Simulation summary

compound	symmetry	case	functional	remark	result
Zr$_6$CB$_5$	P4/mmm	-	HSE06	-	density of states within about 0.4 eV of the Fermi level 0.453 states/eV per atom
RuPd$_2$NiGe$_2$	P$\bar{4}$m2	-	HSE06	-	density of states within about 0.4 eV of the Fermi level 0.477 states/eV per atom
W$_3$Te$_4$	P6$_3$/m	+3% uniaxial deformation along [1$\bar{1}$00]	r²SCAN	-	density of states within about 0.4 eV of the Fermi level 0.562 states/eV per atom; energy relative to the unstrained cell 3.440 meV/atom; uniaxial stress, positive in tension 1.355 GPa
Hf2Zr2GeSi	C2	-	HSE06	-	density of states within about 0.4 eV of the Fermi level 0.366 states/eV per atom; highest zone-centre vibration of the computed cell 329.7 cm⁻¹; energy of mixing from Hf4GeSi and Zr4GeSi in the I422 structure 0.469 meV/atom
PtAu2Hg	Cmm2	-	r²SCAN+D3(BJ)	-	density of states within about 0.4 eV of the Fermi level 0.305 states/eV per atom
Sc$_6$BiSbPS$_3$	C2	-	HSE06	-	density of states within about 0.4 eV of the Fermi level 0.336 states/eV per atom
Ir3WO8	Immm	-	r²SCAN	-	density of states within about 0.4 eV of the Fermi level 0.349 states/eV per atom; spin polarisation near the Fermi level 24.05 %; highest zone-centre vibration of the computed cell 772.7 cm⁻¹; largest spin moment on one atom 0.358 μB
SiTe2	Fd-3m	-	PBEsol	doubtful	density of states within about 0.4 eV of the Fermi level 0.585 states/eV per atom
MgTi2O4	Fd-3m	+2% uniaxial strain along [001]	PBEsol	-	density of states within about 0.4 eV of the Fermi level 0.577 states/eV per atom; energy relative to the unstrained cell 1.722 meV/atom; uniaxial stress, positive in tension 2.687 GPa
La$_2$YInN	P4/mmm	-	PBEsol	-	density of states within about 0.4 eV of the Fermi level 0.518 states/eV per atom; shear modulus (Hill average) 49.78 GPa; Young's modulus (Hill average) 123.2 GPa; highest zone-centre vibration of the computed cell 348.1 cm⁻¹; Poisson's ratio (Hill average) 0.237; longitudinal speed of sound in a polycrystal 4.649 km/s
WV$_2$C$_2$Si	P6$_3$/mmc	-	PBEsol	-	density of states within about 0.4 eV of the Fermi level 0.727 states/eV per atom; shear modulus (Hill average) 135.4 GPa; Young's modulus (Hill average) 344.3 GPa; elastic constant C11 413.9 GPa; elastic constant C12 175.6 GPa; elastic constant C13 181.0 GPa
Pt2Cu2AsPS4	Cm	-	r²SCAN	-	density of states within about 0.4 eV of the Fermi level 0.149 states/eV per atom; highest zone-centre vibration of the computed cell 441.5 cm⁻¹; energy of mixing from PtCuPS2 and PtCuAsS2 in the Cmc21 structure 4.307 meV/atom